compound  symmetry  case  method  result  measured
Ca$_2$ZrP$_2$Cl$_2$  No. 166  -  DFT-PBE  density 2.81 g/cm³; formation energy ΔE$_{cp}$ relative to the most competing phases 24 meV atom⁻¹; cohesive energy of the solid 4.60 eV per atom; D(E$_F$) 0.05 per eV per atom  -
InSbO$_2$  No. 74  -  HSE06+D3  density 6.50 g/cm³; formation energy ΔE$_{cp}$ relative to the most competing phases 277 meV atom⁻¹  -
ordered Rb$_{0.5}$Na$_{0.5}$PaSe$_3$  No. 162  -  r2SCAN+rVV10  density 5.01 g/cm³; cohesive energy of the solid 4.73 eV per atom  -
Sc$_2$W$_7$In  No. 129  -  DFT-PBE  density 13.79 g/cm³; formation energy ΔE$_{cp}$ relative to the most competing phases 46 meV atom⁻¹; cohesive energy of the solid 7.00 eV per atom; D(E$_F$) 0.47 per eV per atom  -
Na$_2$Hg$_2$O$_3$  No. 44  -  DFT (r2SCAN)  density 7.09 g/cm³; formation energy ΔE$_{cp}$ relative to the most competing phases 56 meV atom⁻¹; cohesive energy of the solid 2.58 eV per atom  -
CaBiF$_7$  No. 11  -  DFT (r2SCAN)  density 4.46 g/cm³; formation energy ΔE$_{cp}$ relative to the most competing phases 18 meV atom⁻¹; cohesive energy of the solid 3.90 eV per atom  -
V3B2O8  C2/m  -  DFT-PBE  density 4.56 g/cm³; formation energy ΔE$_{cp}$ relative to the most competing phases 86 meV atom⁻¹; cohesive energy of the solid 6.38 eV per atom; D(E$_F$) 0.03 per eV per atom  -
Li$_4$Fe$_3$WO$_8$  No. 5  -  r2SCAN+U  density 5.47 g/cm³; formation energy ΔE$_{cp}$ relative to the most competing phases 58 meV atom⁻¹  -
NaCrVF$_6$  No. 149  -  r2SCAN+U  density 3.73 g/cm³  -
NaSCN  No. 62  -  DFT (r2SCAN)  density 1.79 g/cm³; formation energy ΔE$_{cp}$ relative to the most competing phases 60 meV atom⁻¹; cohesive energy of the solid 4.56 eV per atom  density = 1.73 g/cm³
CrRuCl$_6$  No. 13  -  r2SCAN+U  density 3.19 g/cm³; formation energy ΔE$_{cp}$ relative to the most competing phases -2 meV atom⁻¹  -
NiC2O4  P21/c  -  r2SCAN+U  density 3.54 g/cm³; formation energy ΔE$_{cp}$ relative to the most competing phases 88 meV atom⁻¹  -
Zr$_7$Ta$_5$Si$_6$  No. 115  -  DFT-PBE  density 8.54 g/cm³; cohesive energy of the solid 6.88 eV per atom; D(E$_F$) 0.54 per eV per atom  -
Ag$_3$AsS$_4$  No. 31  -  r2SCAN+rVV10  density 5.02 g/cm³; cohesive energy of the solid 3.24 eV per atom  -
Lu$_3$Pt$_2$AuIn$_3$  No. 189  treated as non-magnetic  DFT (r2SCAN)  density 12.79 g/cm³; cohesive energy of the solid 4.88 eV per atom; D(E$_F$) 0.42 per eV per atom  -
Li$_5$Sr$_4$Mn$_2$N$_8$  No. 5  -  DFT (r2SCAN)  density 4.20 g/cm³; formation energy ΔE$_{cp}$ relative to the most competing phases 25 meV atom⁻¹; cohesive energy of the solid 3.92 eV per atom  -
LiCa$_3$RuO$_6$  No. 167  -  DFT (r2SCAN)  density 4.11 g/cm³; formation energy ΔE$_{cp}$ relative to the most competing phases -31 meV atom⁻¹; cohesive energy of the solid 5.35 eV per atom  -
Rb$_2$CuF$_4$  No. 64  -  DFT (r2SCAN)  density 4.32 g/cm³; formation energy ΔE$_{cp}$ relative to the most competing phases -28 meV atom⁻¹; cohesive energy of the solid 3.82 eV per atom  -
CaMnGe  No. 129  -  DFT (r2SCAN)  density 4.34 g/cm³; cohesive energy of the solid 3.68 eV per atom  -
MnWO₄  I4₁md, #109  -  DFT (r2SCAN)  density 7.30 g/cm³; formation energy ΔE$_{cp}$ relative to the most competing phases 90 meV atom⁻¹; cohesive energy of the solid 5.97 eV per atom  MnWO4 (huebnerite, P2/c): density = 7 g/cm³
Y2Co3Si8  I4mm  -  DFT (r2SCAN)  density 5.02 g/cm³; formation energy ΔE$_{cp}$ relative to the most competing phases 52 meV atom⁻¹; cohesive energy of the solid 5.11 eV per atom; D(E$_F$) 0.25 per eV per atom  -
Fe$_4$Pd  No. 166  -  DFT (r2SCAN)  density 8.63 g/cm³; cohesive energy of the solid 4.56 eV per atom; D(E$_F$) 0.609 per eV per atom  -
KNiCrF$_6$  No. 216  -  DFT (r2SCAN)  density 3.66 g/cm³; formation energy ΔE$_{cp}$ relative to the most competing phases 17 meV atom⁻¹; cohesive energy of the solid 4.42 eV per atom  -
SiN$_2$  No. 205  -  DFT (r2SCAN)  density 4.26 g/cm³; cohesive energy of the solid 5.37 eV per atom  -